Simulation summary

Formula & Symmetry & Case & Method & Remark & κ$_{ph}$ at T = 200 K [W/(m·K)] & κ$_{ph}$ at T = 400 K [W/(m·K)] & κ$_{ph}$ at T = 600 K [W/(m·K)] \\
\hline
zinc-blende SiC & - & Br dopant on a C site (Br$_{\mathrm{C}}$), defects of charge +3 at 1 × 10²⁰ cm⁻³, no scattering by free electrons or holes & HSE06 (partly with r2SCAN force constants) + T-matrix and Boltzmann transport & the same calculation in r2SCAN missed its lab check on dopants that give free carriers; the defect's scattering is probably a little low; may not be converged in the phonon mesh; from a small supercell, whose images affect the defect strongly & 285 & 165 & 120 \\
zinc-blende BP & F-43m & As on B's site, charge +2, no free-carrier scattering, 1e20 defects/cm³ & PBEsol (partly with r2SCAN force constants) + T-matrix and Boltzmann transport & the same calculation in r2SCAN missed its lab check on dopants that give free carriers; from a small supercell, whose images affect the defect strongly & 268 & 129 & 90.8 \\
AlN & - & Mn dopant on an Al site (Mn$_{\mathrm{Al}}$), charge state 0, 4 unpaired spins, defect concentration 1e20 cm⁻³, isotropic average & r2SCAN + T-matrix and Boltzmann transport & this method missed its lab check; leaves out scattering by the defect's spin or reorientation & 231 & 120 & 84.3 \\